DFT results

gas-phase reaction Ru(C2H5)Cp(CO) + SiH3OH → RuH(OSiH3)(C2H5)Cp(CO), second reactant: a molecular model of a lone silanol, in its smallest model; surface modeled: silica | ωB97M-V//ωB97X-D3(BJ) | Eckart tunneling factor at the highest transition state (100 °C): 2.3 | Eckart tunneling factor at the highest transition state (200 °C): 1.7 | Eckart tunneling factor at the highest transition state (300 °C): 1.4 | Eckart tunneling factor at the highest transition state (400 °C): 1.3
unpassivated, adsorbate-free p(2x2) Ge(100) with asymmetric surface dimers, reaction SiCl4 → SiCl3* + Cl*, 1.28 nm² supercell | rev-vdW-DF2//r2SCAN+rVV10 (remark: r2SCAN+rVV10 missed its lab check on barriers; a lower path may exist) | activation barrier (from the adsorbed state): 0.45 eV | transition-state energy (relative to the separated reactants): 0.06 eV
the gas-phase dissociative electron attachment e⁻ + AlH2(NEt2) → AlH(NEt2) + H⁻ | PBE0-D3(BJ)//ωB97X-D3(BJ) (remark: not checked against measurements) | thermochemical threshold energy at 0 K: 2.83 eV
indium(III) phosphide (InP), Au replacing In (Au(In)), charge-neutral, N↑ − N↓ = 2 | DFT-PBEsol (remark: from a small supercell, whose images affect the defect strongly; sensitive to a small gap between the defect's levels) | on-site force constant of Au (softest direction): 5.4 eV/Å² | on-site force constant of Au (intermediate direction): 5.4 eV/Å² | on-site force constant of Au (stiffest direction): 6.8 eV/Å²
bare cobalt(0001), reaction Ru(EtCp)2 → C14H17Ru* + H* (by C-H scission; Ru(EtCp)2 = bis(ethylcyclopentadienyl)ruthenium) at a full inhibitor layer of aniline (bound by aniline → C6H6N* + ½ H2; 2.0 per nm²), less one molecule per cell,, 1.47 nm² supercell | optB88-vdW//r2SCAN+rVV10 (remark: not checked against measurements; an unconfirmed saddle) | transition-state energy (relative to the separated reactants): -0.71 eV | activation barrier (from the adsorbed state): 0.48 eV | shift of the transition-state energy by the inhibitor (inhibited less uninhibited surface, each at its best site): -0.26 eV
unsaturated bond on a Ga atom bonded to three N atoms, close to the interface of Si3N4 on GaN(1-100), 0.7 Å into the GaN from interface 1, total charge 0, reaction: Ga• + H2 → Ga-H + H | RPBE (remark: one path at one site in one model; a doubtful saddle; no saddle lies above both ends; not checked against measurements) | forward barrier: 1.28 eV
one Pb atom on free-standing pristine monolayer 1H-TaS2 | r2SCAN+rVV10 on rev-vdW-DF2 geometries (remark: not checked against measurements; noisy, as this method makes the sheet falsely magnetic) | barrier to pass through the sheet from where it lands: 6.68 eV
Si dangling bond with three Si back-bonds near the SiO2/Si0.75Ge0.25(001) interface, the Si0.75Ge0.25 strained to Si, 0.8 Å into the Si0.75Ge0.25 from interface 2, total charge 0, reaction: Si• + NH3 → Si-NH2 + H | DFT-r2SCAN (remark: one path at one site in one model; the bonds that change differ from those named; the released atom ends up bonded, not free; the products have a lower arrangement; not checked against measurements) | reverse barrier: 0.76 eV